First-principles data

With r²SCAN, we obtain for a neutral Cs vacancy (6-fold site) in Cs3CoH6 (space group Fm-3m) (30-atom cell) (remark: doubtful: two programs disagree under PBEsol) a net spin moment of the cell of 1 μB.
With LDA+U+SOC, we obtain for orthorhombic copper metasilicate (space group Pmma, no. 51) (remark: not the ground state) a largest spin moment on one atom of 0.678 μB and a largest orbital moment on one atom, in size of 0.046 μB.
With HSE, we obtain for a (11-20)-oriented surface of rhombohedral La2SrP (space group R3m, no. 160) (slab thickness = 6.1 Å) (remark: doubtful: it includes the strain energy of another functional's geometry) a surface energy of 0.71 J/m2.
With r²SCAN, we obtain for cubic TaAu3Se4 (space group P-43m, no. 215) a formation energy of -0.36 eV/atom.
Calculations on a (110)-oriented surface of tetragonal ordered LaIn0.5Ga0.5 (space group P4/mmm, no. 123) (slab thickness = 5.4 Å) with HISS+SOC yield a calculated band gap of 0.00 eV.
With WC, we obtain for A15 PdV3 a density of states within about 0.4 eV of the Fermi level of 1.360 states/eV per atom.
Calculations on trigonal Al6Ga2N7P (space group P3m1, no. 156) with LAK yield a density of states within about 0.4 eV of the Fermi level of 0.050 states/eV per atom.
With PET-MAD-S 1.6 (machine-learned potential), we obtain for AlS (space group Pnnm) a volume of 22.9 Å³/atom.
Calculations on orthorhombic NiRu4 (space group Immm, no. 71) with GGA-PBEsol yield a volume of 12.8 Å³/atom.
Calculations on a (10-10)-oriented surface of hexagonal SnCo3Nb2 (space group P6_3/mmc, no. 194) (slab thickness = 4.3 Å) with HSE yield a density of states within about 0.2 eV of the Fermi level of 0.393 states/eV per atom and a largest spin moment on one atom of 2.070 μB.
Calculations on monoclinic CuBaSbTe3 (space group P2_1/m, no. 11) with r²SCAN yield a mean electron effective mass of 0.23 m_e.
With HSE, we obtain for a Pd atom occupying an Ag lattice site (PdAg) (site 3 of 4) in orthorhombic Ag8Ba3 (space group Immm, no. 71) (doped with 12.5% palladium) a density of states within about 0.4 eV of the Fermi level of 0.320 states/eV per atom.
With r2SCAN0, we obtain for a neutral S vacancy in CsBiSTe (space group R3m) (28-atom cell) a calculated gap between filled and empty levels of 1.805 eV.
Calculations on tetragonal NbFr2SeBr5 (space group I4mm, no. 107) with TM (remark: doubtful) yield a hole mass (harmonic mean over directions) of 2.078 m_e.
Calculations on orthorhombic W7FeB4 (space group Amm2, no. 38) (far configuration) with r²SCAN (remark: doubtful: the cell, or its vacuum, may be too small for this result) yield an interaction energy of the pair (negative for attraction) of 0.201 eV.
With SevenNet-l3i5 (machine-learned potential), we obtain for rhombohedral Co4Fe (space group R-3m, no. 166) a lowest optical phonon at the zone centre (negative if imaginary) of 141.1 cm⁻¹.